Calculated properties

Q: What does RPBE//rev-vdW-DF2 give for HCl* dissociation into Cl* and H* on the Si-terminated (10-11) surface of hexagonal MoSi2 (remark: not checked against measurements)?
A: The reaction energy E_rxn, non-interacting separate adsorbates is -1.17 eV.

Q: What does ωB97X-D3(BJ) give for gaseous RhCp(cod)⁻ (doublet, anion of: (1,5-cyclooctadiene)(cyclopentadienyl)rhodium) (remark: the ion is at best metastable)?
A: The minimum Rh–C distance between central atom and ligand is 2.113 angstrom, the longest Rh(center)–C(ligand) distance is 2.709 angstrom and the Cp-Rh-cod angle is 179 degrees.

Task: estimate the HSE06 on r²SCAN geometries result for an O atom (neighbours Ga at 1.83 Å (which has 4 O), Zn at 1.95 Å (4 O), Zn at 2.11 Å (5 O); 2.41 Å from the defect) with the most spin in its sphere at interstitial H (charge 0; as H on metal; nearest metals Zn at 1.7 Å, Zn at 1.8 Å, Ga at 3.1 Å, Ga at 3.2 Å and Zn at 3.7 Å) in In-Ga-Zn oxide (amorphous, 1:1:4 metal atomic ratio) (remark: a learned potential made the glass; the structure isn't a minimum in HSE06; this form is never the stable one in HSE06).
Answer: Ns↑ − Ns↓ in the atom's PAW sphere 0.006 electrons and spin-up minus spin-down p occupancy of the atom's PAW sphere 0.211 electrons

Q: What does RPA+rSE@PBEsol//r²SCAN+rVV10 give for Mo(CO)6 adsorbed on clean Si(100)-(2×2), primitive cell, buckled dimers (coverage 0.85 per nm², intact) (remark: not checked against measurements; at best metastable, as a reacted form is lower in r2SCAN+rVV10)?
A: The adsorption energy (negative if bound) is -0.81 eV.

Q: What does r²SCAN+rVV10 + transition-state theory with a kT/h prefactor give for a regular In-O bond near the interface of amorphous SiO2 on amorphous InGaZnO4 (model 2) (0.4 Å into the amorphous SiO2 from interface 1, total charge 0, reaction: In-O + NH3 → In-NH2 + H-O) (remark: one path at one site in one model; the bonds that change differ from those named; may include a change elsewhere in the stack; not checked against measurements)?
A: The log10 of the ZPE-corrected forward rate constant in s⁻¹ at 125 °C is -25.9, the log10 of the ZPE-corrected forward rate constant in s⁻¹ at 400 °C is -9.8, the log10 kr (s⁻¹, ZPE-corrected, T = 125 °C) is 8.0 and the log10 kr (s⁻¹, ZPE-corrected, T = 400 °C) is 10.2.

Q: What does RPBE give for a W self-adatom on W(110) with 25 at.% Mn in the outermost layer (remark: the same calculation in r2SCAN+rVV10 missed its lab check on metal adatoms; the added element's arrangement is assumed)?
A: The E_ads (vs. isolated atom, negative = bound) is -6.573 eV.

Task: estimate the RPBE//r²SCAN+rVV10 result for the reaction SiHCl3(g) → SiHCl2* + Cl* (dissociative adsorption) at the two atoms of one dimer (bare Si and bare Si) on otherwise H-covered Si(001)-2×1, with one P atom just under the site (2.36 nm² cell) (remark: r2SCAN+rVV10 missed its lab check on barriers).
Answer: activation barrier from the adsorbed state 0.53 eV, transition state energy with respect to the isolated reactants 0.80 eV, reverse reaction barrier 1.42 eV and overall activation energy, largest rise from any state to a later one 0.80 eV

Task: estimate the B2GP-PLYP-D3(BJ)//ωB97X-D3(BJ) result for the gas-phase dissociative ionization e⁻ + ZnEt2(thf) → ZnEt2⁺ + THF + 2 e⁻ (thf: tetrahydrofuran) (remark: not checked against measurements).
Answer: thermochemical onset at 0 K 8.44 eV

Q: What does a collision-limit estimate on PBE0-D3(BJ) give for the gas-phase reaction TeI2 → TeI + I (remark: not checked against measurements; spin-orbit coupling is treated only roughly)?
A: The maximum possible log10 k∞ at 200 °C, k∞ in s⁻¹ is -1.3, the maximum possible log10 k∞ at 300 °C, k∞ in s⁻¹ is 1.6 and the maximum possible log10 k∞ at 400 °C, k∞ in s⁻¹ is 3.7.

Task: estimate the HSE06 result for interstitial C in β-Ga2O3 in C2/m (net spin 0 μB at charge +2 and 1 μB at charge +1) (remark: one charge is never the lowest (negative U); from an extrapolated curve; such barriers missed their lab check, and real ones can be far lower).
Answer: classical electron capture barrier at charge +2 from the configuration coordinate diagram 0.18 eV and electron capture barrier from Marcus theory (initial charge state +2) 0.18 eV

Q: What does r²SCAN+rVV10 give for the reaction Si-H + HF → Si-F + H2 of one molecule with one Si-H bond in amorphous H12Si108 (a-Si:H, 10 at.% H) (at one 1.5 Å bond picked as typical, with the attacked Si bonded to H at 1.50, Si at 2.30, Si at 2.30 and Si at 2.36 Å, and the leaving H to 1 Si, in the product) (remark: a learned potential made the glass)?
A: The attacked-Si Bader charge is 0.68 e and the net atomic charge of the molecule's F from Bader analysis is -0.88 e.

Q: What does HSE06 (relaxed in HSE06) + transition-state theory with r²SCAN prefactors give for an O vacancy in amorphous Ga-Zn oxide (Ga:Zn = 1:2) (156-atom sample no. 4) (remark: a learned potential made the glass; not checked against measurements)?
A: The effective activation energy of defect diffusion, charge state +2, 100 to 400 °C is 1.97 eV and the log₁₀(D₀ / cm² s⁻¹) for charge state +2, 100–400 °C is 0.5.